First-principles data

formula  symmetry  functional  result
monoclinic Cu3POSe3  Cm  DFT-r2SCAN  RMS atomic displacement (O, a axis, 298 K) 0.109 Å; rms displacement u_rms of O along [010] at T = 298 K 0.112 Å; 298 K rms displacement ⟨u_c²⟩^(1/2) of oxygen atoms 0.090 Å; RMS atomic displacement (Se, a axis, 298 K) 0.108 Å; rms displacement u_rms of Se along [010] at T = 298 K 0.105 Å; 298 K rms displacement ⟨u_c²⟩^(1/2) of selenium atoms 0.103 Å
BaFe4Ti2O11  C2/c  DFT-r2SCAN  Curie transition temperature 331 K
monoclinic AuPt2Pd4  C2/m  DFT-r2SCAN  electric field gradient V_zz at Pt -3.58 ×10²¹ V/m²; asymmetry parameter of the electric field gradient at Pt 0.03; electric field gradient V_zz at Au -1.10 ×10²¹ V/m²; asymmetry parameter of the electric field gradient at Au 0.88; Au NQCC (absolute value) 14.5 MHz; highest Au NQR frequency 8.12 MHz
tetragonal Sn3AuPd4La2  P-4m2  DFT-r2SCAN  electric field gradient V_zz at Au 16.0 ×10²¹ V/m²; asymmetry parameter of the electric field gradient at Au 0.00
CoPt2  Cmcm  DFT-r2SCAN  spectral reflectance R(λ) at 450 nm 63 %; spectral reflectance R(λ) at 550 nm 68 %; spectral reflectance R(λ) at 633 nm 70 %; spectral reflectance R(λ) at 650 nm 71 %
tetragonal CdVCe2As2O2  P-4m2  DFT-r2SCAN  centroid of the occupied Ce 4f PDOS (E_F = 0) -0.76 eV
tetragonal IrCa4  I4_1/amd  DFT-r2SCAN  electric field gradient V_zz at Ir -11.0 ×10²¹ V/m²; asymmetry parameter of the electric field gradient at Ir 0.00
Cu2CdSnS4(001)/Cu3VS4(100) stack  -  r2SCAN+rVV10  work of separation W_sep 0.76 J/m²; dipole-induced potential shift at the interface -0.50 eV